## Hf4AuS8 (001) surface in F-43m, 5.2 Å thick film
WC results
WF: 4.1 eV

## Hf2TiS6, neutral missing Ti atom in a sheet, 36-atom supercell
r2SCAN+D3(BJ) results
remark: doubtful
WF: 6.8 eV

## Nb3MoRu in Cmcm, (001) surface, 9.0 Å film
optPBE-vdW results
WF: 4.5 eV

## CoPd2Al3 in P4/mmm, (101) surface, 11.1 Å film
DFT-PBEsol results
WF: 4.3 eV

## TiRu6Al5 (010) surface in Cmmm, 19.0 Å thick film
HISS results
WF: 4.8 eV

## SrIrSi (001) surface in P213, 12.9 Å thick film
r2SCAN+D3(BJ) results
WF: 2.8 eV

## Hf2NbTe2 in I4/mmm, two-dimensional crystal, N = 2 layers
SCAN+rVV10 results
WF: 4.0 eV

## Mg2Au3Bi in P4/mmm, (110) surface, 4.7 Å film
hybrid DFT (HSE06) results
remark: doubtful
WF: 3.9 eV

## Cu4Al (110) surface in I4/m, 12.2 Å thick film
DFT (r2SCAN) results
WF: 4.3 eV

## ScCu2Si (001) surface in Cmcm, 9.5 Å thick film
hybrid DFT (HSE06) results
remark: doubtful
WF: 3.9 eV

## ScCoFeGe2 (100) surface in I-4m2, 5.8 Å thick film
DFT-PBEsol results
WF: 4.3 eV

## WRh2Co, (100) film, about 8 Å thick ({0001} on the underlying hexagonal axes), with Cu for the outermost Co
DFT-PBEsol results
WF: 5.2 eV

## Ba4PtP, (001)-oriented slab, ca. 10 Å thick, in the ordered crystal's own setting, outermost Pt sites occupied by Pd
DFT-PBEsol results
WF: 2.4 eV

## Sr2Ag (101) surface in I4/mcm, 15.8 Å thick film
DFT (LDA) results
WF: 2.7 eV

## Y4Pd2Ag (10-11) surface in R-3m, 12.6 Å thick film
BEEF-vdW results
WF: 3.1 eV

## TaV5W6 in Immm, (001) surface, 19.6 Å film
DFT (r2SCAN) results
WF: 4.9 eV